DFT results

DFT-PBEsol predicts that the band of the antisymmetric Ge-O stretch of OH bonded to Ge (mixed with the Ge-O stretch of O bonded to Ge and Hf; torsion of OH bonded to Ge; one mode per cell) at the reacting site after the step Ge-O-H* + Hf(NMe2)4 → Ge-O-Hf(NMe2)3* + HNMe2 (earlier: GeCl4 binds at O-H and loses Cl as HCl, then H2O replaces the grafted group's Cl with OH, releasing HCl (three times)) on (101) surface of α-cristobalite SiO2 with 4.9 Q³ silanols/nm² (1.6 nm² surface cell) (remark: the product may have lower forms) has an average interatomic distance in the bonds that stretch of 1.746 angstrom.